First-principles data

MnFe5 [C2/m], (100) surface, 3.4 Å film; GGA-PBEsol; average DOS within approximately ±0.2 eV of the Fermi level 1.416 states/eV per atom; degree of spin polarisation around EF -2.74 %; maximum site-projected spin moment 2.593 Bohr magnetons
In3SbBi2 [P3m1], Ge substituting for In (next to 1 Bi and 3 Sb), 16.7% Ge; GGA-PBEsol; average DOS within approximately ±0.4 eV of the Fermi level 0.186 states/eV per atom
elemental silicon-I, (001) surface, hydrogen-terminated film, 8.2 Å thick; GGA-PBEsol; γ (relative to bulk and molecular H2) 0.494 J m-2
LaCuOS (lanthanum copper oxysulfide) [P4/nmm, #129]; HSE; calculated direct gap Eg,dir 2.910 eV [experiment: band gap = 3.1 eV (ZrCuSiAs type)]